TASK gives a Si dangling bond (backed by three Si, a centre of the Pb family) with B in place of the Si near the interface of Si4O5N2 on Si(001) (0.9 Å into the Si from interface 1) (remark: one site in one model; the same calculation in HSE06 missed its lab check) a thermodynamic transition level ε(0/-1) relative to the Si valence band maximum of 0.53 eV.
r²SCAN+rVV10 gives OH on the Cu(100) surface with a c(2×2) layer of Cl adatoms at fourfold hollow sites, 0.5 ML (adsorbed without dissociation, 0.99/nm²) a shortest bond from adsorbate O to surface Cu of 2.04 Å and a largest adsorption-induced change in O-H bond length of -0.004 Å.
hybrid DFT (HSE06) gives the oxygen vacancy with added NH near the interface of orthorhombic HfO2(100) on amorphous SiO2 (0.7 Å from interface 1, on the orthorhombic HfO2 side) (remark: one site in one model; the passivant doesn't stay bonded at the defect; its depth differs with its charge) a total spin moment in charge state +6 of 0.00 μ_B.
rev-vdW-DF2 predicts that an ordered monolayer of the carboxylic acid C9H18O2 (R-COOH → RCOO* + H*, R = octyl, H* on a surface anion) on bare rutile GeO2(110) (4.2 molecules per square nanometre, with 3 in the computational cell) (remark: this kind of calculation missed its lab check; sensitive to the slab's thickness; such changes were mostly too negative; protons moved, so the layer isn't quite the equation's product) has a change in work function after coating, taken as the vacuum-level step with band bending neglected of -2.49 eV.
r²SCAN+rVV10 predicts that the etch step *ZnF2 + *O + HF(g) + H2O(g) → *ZnF2-F + *O-H + H2O(g), where F is shared with Zn and Zn (HF splitting its H-F bond over ZnF2 and O, with H2O as the proton's relay) on fluorinated wurtzite ZnO(0001), with 5.6 bridging F per nm² (1.08 nm^2 surface supercell) (remark: the polar slab has an unscreened field) has a Bader atomic charge of the reacting zinc atom in the transition-state structure of 1.41 e and a Bader atomic charge of the reacting fluorine atom in the transition-state structure of -0.78 e.
DFT (r2SCAN) gives an O atom (bonded to 1 In and 2 Ga; 3.27 Å from the defect) at an O vacancy holding one H (charge -1; as H on metal; the missing O was bonded to 1 In and 2 Ga; nearest metals In at 1.8 Å, Ga at 2.0 Å, Ga at 2.2 Å, Ga at 3.3 Å and Ga at 3.5 Å) in indium gallium oxide (amorphous, 1 In per 5 Ga) (remark: not checked against measurements; a learned potential made the glass; metals trap two of the electrons, and in HSE06 such forms are almost never as stable as charge +1; without the cell's charged background, about 0.2 eV higher per unit of positive charge; with the core hole its sign may differ) an O 1s binding energy shift in the initial-state approximation, relative to the O mean in the pristine film of -0.20 eV and an initial-state oxygen 1s core-electron binding energy minus that of the same atom without the defect of 0.14 eV.
DFT (PBEsol) predicts that substitutional Ag on Al sites at the Σ5 (310)[001] STGB in L1₂ Al3Sc (GB solute coverage = 0.95 atoms nm⁻²) (remark: not checked against measurements) has a ΔE_seg, most stable site, referenced to the like site in bulk Al3Sc (negative for binding) of -0.51 eV.
transition-state theory on HSE06-D3(BJ)//r²SCAN+rVV10 with a ωB97M-V cluster correction predicts that the reaction Si-H* + Ga(NMe2)3 → Si-Ga(NMe2)2* + HNMe2 (ligand exchange on a hydrogen-ended surface) on Si(100)-(2×1):H (one H per dimer atom) (slab area 1.18 nm² per cell) (remark: not checked against measurements) has a log10 of the rate constant (s⁻¹) for reaction from the adsorbed state at 100 °C of 1.7, a log10 of the rate constant (s⁻¹) for reaction from the adsorbed state at 200 °C of 4.1, a log10 of the rate constant (s⁻¹) for reaction from the adsorbed state at 300 °C of 5.7 and a log10 of the rate constant (s⁻¹) for reaction from the adsorbed state at 400 °C of 6.8.
DFT (PBEsol) predicts that randomly placed Re atoms on Al sites in ruthenium monoaluminide (Pm-3m) (concentration 6% on the aluminum sublattice, 2.8 per 100 sites overall) has an atomic RMSD from ideal lattice sites of 0.03 Å and a peak principal strain w.r.t. the perfect crystal of equal volume, any cell, error up to 2 percentage points of 0.1 %.
optB86b-vdW on r²SCAN geometries gives vacancy-assisted niobium migration in Ru2Al3 intermetallic (I4/mmm) (starting from an Nb_Ru–V_Ru pair, whose minimum-energy arrangement puts Nb on the Al sublattice) (remark: not checked against measurements; an upper bound; activation energies built on it missed their lab check) a barrier to migration parallel to the (001) plane of 3.01 eV, an upper-bound activation energy for migration in three dimensions of 8.02 eV and a highest transition-state energy among the impurity hops, referenced to the ground-state impurity–vacancy complex of 1.95 eV.
r²SCAN+rVV10 predicts that a rearranged form of fluorinated α-Al2O3(1-102), with terminal F and bridging F, after adsorbing 6.6 HF per nm² (1.22 nm^2 surface supercell) (remark: a rebuilt layer, which a real surface needn't reach) has a ⟨q_Bader⟩ before modification, surface O sites taking up 1 added H of -1.71 e, an avg. Bader partial charge, surface O carrying 1 added H, after modification of -1.50 e, an average backbond length to Al before the modification for surface O bound to 1 of the added H (intact backbonds only) of 1.767 Å and an avg. O-Al back bond length, modified surface, intact bonds, surface O with 1 added H of 1.917 Å.
PBEsol on r²SCAN geometries gives Mo_Si in zirconium disilicide (Cmcm) (lowest-energy inequivalent site) (remark: not checked against measurements) a solution energy of Mo relative to bulk Mo and bulk Si of 2.07 eV.
DFT (r2SCAN) gives an O dangling bond (backed by one Si) with added H near the interface of SiO2 on Si(110) (model 2) (3.6 Å into the amorphous SiO2 from interface 2) (remark: one site in one model; a lower structure may be missing; the same calculation in HSE06 missed its lab check) a ΔE_rxn for passivation (ref. molecular H2, EF at Si midgap, neg. = exothermic) of -2.09 eV.
RPBE//r²SCAN+rVV10 predicts that the reaction Ti(HCOO)2* + 2 F* → Ti vacancy + TiF2(HCOO)2(g) at a top Ti atom (originally bonded to 4 O and 2 F) on fluorinated anatase TiO2(101), with 10.3 F per nm² (1.16 nm² cell) (remark: not checked against measurements) has an etch product desorption energy of 0.76 eV.
HSE06-D3(BJ) on r²SCAN+rVV10 geometries predicts that a SnSe2-supported ZrSSe layer (S-Zr-Se bottom to top) in AbC BcA registry (stacking order: bottom → top, anions: uppercase, in-plane lattices: strained to match) (remark: not checked against measurements) has a potential step ΔV (upper minus lower vacuum) of -47.6 mV.
all-electron r²SCAN ΔSCF on r²SCAN+rVV10 geometries gives a C atom (bonded to 2 O and C) of gaseous acetic acid (AcOH) (molecule in vacuo) a XPS chemical shift of C 1s vs. C bonded to 4 H in CH4(g) of 4.37 eV.
binary-encounter-Bethe (BEB) theory on G0W0 levels//ωB97X-D3(BJ) predicts that gaseous HfCl4(CO) (name: carbonyltetrachlorohafnium) (remark: not checked against measurements) has a Maxwellian electron-impact ionization rate coefficient at Te = 2 eV of 3e-16 m³/s, a Maxwellian electron-impact ionization rate coefficient at Te = 3 eV of 3.2e-15 m³/s, a Maxwellian electron-impact ionization rate coefficient at Te = 5 eV of 2.4e-14 m³/s and a Maxwellian electron-impact ionization rate coefficient at Te = 10 eV of 1.4e-13 m³/s.
HSE06 on HSE06+D3(BJ) geometries gives a Hf atom (bonded to 5 O at 1.91 to 2.18 Å and 1 Cl at 2.74 Å; bonded to the added Cl; 2.3 Å into the amorphous HfO2 from the interface) at an O dangling bond (backed by two Hf) with Cl in place of the O (charge 0; 1.0 Å into the amorphous HfO2 from the interface) in a stack of amorphous HfO2 on monolayer WS2 (remark: one small model of the interface) a q_Hf (IAO, ground state) of 1.50 e.
r²SCAN+rVV10//rev-vdW-DF2 gives the reaction 2 Ni(CH2CHCH2)Cp(g) + 2 SiHCl3(g) → Ni2Si(s) + 2 CpH(g) + SiCl2(g) + 3 C2H2(g) + 4 HCl(g) (remark: this method missed its lab check, putting depositions too far uphill) an electronic energy change of the reaction, ΔE of 9.81 eV, a Gibbs reaction energy at 200 °C, all gases at 1 bar each of 4.95 eV, a Gibbs reaction energy at 300 °C, all gases at 1 bar each of 4.05 eV and a Gibbs reaction energy at 400 °C, all gases at 1 bar each of 3.16 eV.
rev-vdW-DF2 gives the band of the C-H stretch of CH bonded to two C and Mo (2 modes per cell) at the reacting site after the step C5H5* → C5H4* + H* (earlier: Cp is adsorbed alone) on bare Mo(110) (1.1 nm² cell) (remark: such values missed their lab check in r2SCAN+rVV10; the product may have lower forms) a harmonic band position averaged over modes with intensities as weights of 3108 cm-1.
r²SCAN+rVV10 predicts that the etch step COF2(g) → COF (on 1 Cu and 1 O) + F (on 2 Cu), with the surface's Cu-Cu formed, and Cu-Cu, Cu-Cu, Cu-O and Cu-O parted (COF2 breaking its C-F bond) on unpassivated Cu2O(111) surface (1.24 nm^2 surface supercell) (remark: the reference surface relaxed to a lower form; the surface is metastable, as it has a lower form) has a zero-point energy correction to the reaction energy, from separated reactants to product of 0.02 eV.
DFT (PBEsol) predicts that Ru diffusion along the coincidence interface of Cu(111) with Ti(0001) (matched at 4:3 surface cells, rotated by 30°, Ti strained by -0.6% and -0.6%) (remark: the same calculation in r2SCAN missed its lab check; an idealized interface; metastable, as the host can rebuild around the defect) has a ΔE(Ru_Cu–V_Cu) vs. the lowest-energy Ru configuration there of 0.52 eV.
rev-vdW-DF2 gives the band of the O-H stretch of hydrogen-bonded OH bonded to Si (the 3rd highest in wavenumber of 3 such; one mode per cell) at the reacting site before the step O-H* + (O)2Hf(NEtMe)2* → (O)3Hf(NEtMe)* + HNEtMe (earlier: Hf(NEtMe)4 binds at O-H and loses NEtMe as HNEtMe, then the grafted group loses NEtMe as HNEtMe to another O-H) on amorphous SiO2 with 4.1 OH per nm² (1.5 nm² cell) (remark: not checked against measurements; one small patch, and a learned potential made the glass) an infrared intensity I⊥ (per cell, field perpendicular to the surface plane) of 0.2 km/mol.
r²SCAN+rVV10 predicts that the reaction N-H* + SiH3Me → N-SiH2Me* + H2 (first ligand exchange) on (0001)-oriented beta-Si3N4 with surface concentrations of 6.0 NH2/nm2 and 6.0 NH/nm2 (slab area 1.50 nm² per cell) has a theoretical E_gap (thin slab, incl. surface states, before reaction) of 3.70 eV, a theoretical thin-slab band gap with surface states for the activated complex of 4.04 eV and a theoretical thin-slab band gap including surface states after the reaction and removal of any gaseous product of 3.85 eV.